First-principles data

compound, case, functional, remark, isotropic hyperfine constant a_iso of ¹³⁹La [MHz], ¹³⁹La dipolar hyperfine term A_dip (A∥ = A_iso + 2A_dip) [MHz]
hexagonal lanthanum sesquioxide, "Al_La-Al_La complex, charge +1, spin 1/2, about C1 symmetry, nucleus: La with 7 O at 2.31 to 2.75 Å, 2.75 Å from the atom with the most spin", r²SCAN on HSE06 geometries, the isotropic part lacks core polarization, -7.78, 21.4